Calculated properties

At the MS-PBEl level, Ti₃Co₂Ir₃ in #189 (-3.6% uniaxial strain along [0001]) shows an electronic DOS in a window of about ±0.2 eV centered on the Fermi energy of 1.007 states/eV per atom.
At the SevenNet-0 (machine-learned potential) level, Ga₂Se₅ in #87 shows a volume per atom of 26.7 Å³ per atom.
According to PBEsol, NaLi₂Au₃C₆ in #155 has a volume per atom of 17.3 Å³ per atom.
According to PBEsol, VPt₅ in #65 has a B_0 of 280 GPa.
At the HSE06+D3 level, ZrN₂O₆F₂ in #164 (remark: without LO-TO splitting) shows an ω_max(Γ) of 1161 cm-1.
According to LDA, Sr₃AsCl₃ in #221 has an enthalpy of formation of -2.20 eV atom⁻¹.
According to r2SCAN, ScIr₂Ga in #225 (-2% biaxial strain in the (110) plane) has a crystallographic density D_x of 14.17 g/cm³, an average nearest-neighbor distance of 2.634 Å, a distance from iridium to the closest atom in its first coordination shell of 2.632 Å, a longest Ir bond length in the first coordination shell of 2.706 Å and a (110) out-of-plane strain of 1.564 %.
According to r2SCAN+D3(BJ)-ATM, Sr₃CaBr₈ in #139 (remark: doubtful) has a reciprocal of the direction-averaged inverse hole effective mass of 0.816 m_e.
According to LDA, Tl3TeCl in C2/m (remark: without LO-TO splitting) has an ω_max(Γ) of 138 cm-1.
At the r2SCAN level, LiSr₂AgAs₂ in #187 shows a m_e* of 0.07 m_e.
At the r2SCAN+D3(BJ)-ATM level, hexagonal beta-CuCNS (-0.5% biaxial strain in the (10-10) plane) shows a mean high-frequency relative permittivity of 4.597 and a n_avg (long-wavelength limit, mean over directions) of 2.144.
At the DD-r2SCANH level, LaScCN2O2 in P3m1 shows a calculated electronic band gap of 5.52 eV.
According to PBEsol, BaPtZn₂ in #166 has a lowest q = 0 optical phonon frequency ν_opt (minus sign if imaginary) of 39.31 cm-1.
According to PET-OMAD-S (machine-learned potential), Cd₂Zn₄SeTe₅ in #156 has a single-crystal elastic constant C44 of 17.24 GPa, a ν_H of 0.318, a polycrystalline longitudinal sound velocity of 3.545 km s⁻¹, a polycrystalline transverse sound velocity of 1.833 km s⁻¹ and a Debye characteristic temperature from elastic data of 198.7 K.
According to PET-OMAD-S (machine-learned potential), NbTa₂C₂ in #166 has a G_VRH of 124.1 GPa, a Hill Young's modulus E_H of 318.0 GPa, a single-crystal elastic constant C11 of 417.2 GPa, a single-crystal elastic constant C12 of 117.1 GPa, a single-crystal elastic constant C13 of 176.2 GPa and a single-crystal elastic constant C33 of 412.8 GPa.
According to optPBE-vdW, Zn₆S₅Te in #8 (+2% uniaxial strain along [010], other dimensions held) has a calculated electronic band gap of 0.85 eV.